| Crystal | Symmetry | System | Functional | Remark | Result |
|---|---|---|---|---|---|
| Mo at the Cu(111)/TaN(0001) coincidence interface with N-terminated WC-type TaN | - | substitutional on Cu (0.2 Å from the interface plane, one solute per 0.66 nm²), 4:3 commensurate cells, misorientation 30°, TaN strains -0.6% and -0.6% | r²SCAN | not checked against measurements; an idealized interface, with no sites tried inside the TaN; the two sides sheared, so it depends on the coverage | segregation energy from a substitutional site in bulk Cu (negative if bound) -2.17 eV |
| hafnon (hafnium silicate) | - | nitrogen atom occupying an oxygen lattice site, net spin moment: 0 μB for charge +1, 1 μB for charge 0 | r²SCAN | one charge is never the lowest (negative U); the same atoms are lower as another defect; the spin is unsure; a lower electronic state was found; one vibration describes it poorly; from an extrapolated curve; such barriers missed their lab check, and real ones can be far lower | classical capture barrier from the configuration-coordinate curves (electron capture at charge +1) 0.13 eV |
| zinc oxide (ZnO) | - | copper atom occupying a zinc lattice site paired with a nitrogen atom occupying an oxygen lattice site, -1 charge state, S = 1/2, near-C3v symmetry | r2SCAN on HSE06 geometries | - | net spin on all the Cu atoms 0.60 electrons; net spin on all the N atoms 0.23 electrons; net spin on all the O atoms 0.13 electrons; net spin on all the Zn atoms 0.04 electrons |
| gas-phase proton-transfer reaction Ta(CH₃O)₃(NH₂)₂ + NH₃ → Ta(CH₃O)₂(NH₂)₃ + CH₃OH | - | - | transition-state theory with Eckart tunneling on ωB97M-V//ωB97X-D3(BJ) | this method missed its lab check on rates | log10 of the reaction probability per collision (100 °C, high-pressure limit) -10.2; log10 of the reaction probability per collision (200 °C, high-pressure limit) -9.0; log10 of the reaction probability per collision (300 °C, high-pressure limit) -8.1; log10 of the reaction probability per collision (400 °C, high-pressure limit) -7.5 |
| interstitial hydrogen near the interfaces of Si₃N₄ with the two polar faces of Al₀.₂₅Ga₀.₇₅N | - | in Si₃N₄ (amorphous), d = 0.1 Å from interface 2 with Al₀.₂₅Ga₀.₇₅N(0001̄), N face, bonded to 1 N and to 1 Si in charge states +1 and -1, respectively | HSE06 | one site in one model; the H stays a proton, with its electrons on the stack's own atoms; this method missed its lab check | effective correlation energy U (charge 0) -1.01 eV |
| elementary step MoO₂I₂* → MoO₂I* + I* on CH₃-covered Mo(110) with 7.1 preadsorbed CH₃ per nm² | - | supercell area of 1.12 nm² | harmonic transition-state theory on rev-vdW-DF2 | this method missed its lab check on clean surfaces' barriers; the barrier may be too high, as the path starts above the reactants' lowest state; the saddle has no imaginary mode on a rigid slab; DFT didn't follow the whole path; may be too fast, as any rise to the separated fragments isn't counted | log10 of the forward rate constant in s⁻¹ (200 °C) 2.6; log10 of the forward rate constant in s⁻¹ (300 °C) 4.3; log10 of the forward rate constant in s⁻¹ (400 °C) 5.4; log10 of the reaction probability per collision from the gas (300 °C, if the layer doesn't block it) 0.0 |
| bare Ru(0001) | - | band of the wag of CH2 bonded to C and three Ru (one mode per cell) at the reacting site before the step Et* → CH2=CH2* + H* (earlier: Et is adsorbed alone), 1.0 nm² cell | rev-vdW-DF2 | not checked against measurements | infrared intensity (per cell, field normal to the surface) 1.6 km/mol |
| ordered Hf₀.₅Zr₀.₅O₂ | Pc | lanthanum atom occupying a hafnium lattice site paired with an yttrium atom occupying a zirconium lattice site, polar orthorhombic phase, Hf and Zr in alternate (001) planes, charge -1, spin 1/2, about C1 symmetry, nucleus: Hf with 7 O at 2.07 to 2.20 Å, 2.13 Å from the atom with the most spin | PBEsol on HSE06 geometries | this charge is never the stable one; the defect's images may have set the spin's place | net spin on the atom (in its Voronoi cell) -0.006 electrons |
| TiCpCl3 adsorbed on Al-terminated γ-TiAl(110) precovered with 5.8 C2H5 per nm² | - | supercell area of 1.37 nm² | RPBE//rev-vdW-DF2 | the same calculation in rev-vdW-DF2 missed its lab check on clean surfaces; the surface itself rearranges; may include the slab's own magnetism; may include a further rebuilding of the surface; it binds differently on the clean surface | change in adsorption energy from the clean surface (positive if weaker) 0.52 eV |
| gas-phase ligand exchange (hfac)Ir(CO)₂ + N₂H₄ → Ir(NH₂NH)(CO)₂ + hfacH | - | Hhfac: hexafluoroacetylacetone (enol), hfac: hexafluoroacetylacetonate | PW6B95-D3(BJ)//ωB97X-D3(BJ) | the same calculation in ωB97M-V missed its lab check on activation energies | transition-state enthalpy at 298 K (relative to the separated reactants, singlet path, step 2 of 2) 26.0 kJ/mol |
| a-SiO₂ slab carrying 1.4 free OH per nm² of surface | - | etch step (*O)3Si(OH) + HF(g) → (*O)2SiF(OH) + *OH (HF breaking the Si-O back bond, with a neighbouring group of the surface as the proton's relay), Si site, reactant r(Si-O) = 1.62, 1.63, 1.65, 1.66 Å, rupture of the 1.63 Å bond, A_cell = 1.45 nm² | r2SCAN+rVV10 | not checked against measurements; one patch of a glass that a learned potential made; one site of one small amorphous model; the surface is metastable, as it has a lower form | reaction energy (from the separated reactants to the product, at the best site found) -2.13 eV |
| Al₇BN₈ | Cm | barium atom occupying an aluminum lattice site, chemically ordered alloy, 4b site, 4 N neighbors, mean bond length 1.90 Å | DD-RSH-CAM | - | distance from the Ba atom to its nearest neighbour, N (charge +3) 2.43 Å; displacement of the Ba atom from the lattice site (charge +3) 0.82 Å; distance from the Ba atom to its nearest neighbour, N (charge +2) 2.41 Å; displacement of the Ba atom from the lattice site (charge +2) 0.80 Å; distance from the Ba atom to its nearest neighbour, N (charge 0) 2.33 Å; displacement of the Ba atom from the lattice site (charge 0) 0.24 Å |
| gas-phase transition state of Ti(CH₃)Cl₃ + SiH₃N(CH₃)₂ -> Ti(N(CH₃)₂)Cl₃ + SiH₃CH₃ (ligand exchange) | - | on the singlet potential energy surface | ωB97X-D3(BJ) | - | magnitude of the imaginary frequency 283 cm-1; Ti-Si distance (additional bond between the two reactants) 2.59 Å; Ti-Si Mayer bond order (additional bond between the two reactants) 0.38; Ti-H distance (additional bond between the two reactants) 2.03 Å; Ti-H Mayer bond order (additional bond between the two reactants) 0.26; total Hirshfeld charge on the first reactant's atoms -0.10 e |
| gas-phase abstraction MoH2(EtCp)2 + OH → MoH2(cyclo[C(CHCH3)CHCHCHCH])(EtCp) + H2O | - | - | PW6B95-D3(BJ)//ωB97X-D3(BJ) | the same calculation in ωB97M-V missed its lab check on transition metals' reaction enthalpies | reaction enthalpy at 298 K -123.7 kJ/mol |
| 4H-silicon carbide | P6₃mc | phosphorus atom occupying a carbon lattice site paired with a scandium atom occupying a silicon lattice site, on the quasi-cubic site of C and the quasi-cubic site of Si, net spin 1 μB at charge +1 and 0 μB at charge 0 | HISS | from an extrapolated curve; such barriers missed their lab check, and real ones can be far lower | classical capture barrier from the configuration-coordinate curves (hole capture at charge 0) 0.00 eV |
| gas-phase ligand exchange NbH3Cp2 + Al(CH3)3 → NbH3(CH3)Cp + Al(CH3)2Cp | - | - | PW6B95-D3(BJ)//ωB97X-D3(BJ) | not checked against measurements; one step's saddle wasn't found in DFT | transition-state enthalpy at 298 K (relative to the separated reactants, singlet path, step 1 of 2) 135.4 kJ/mol |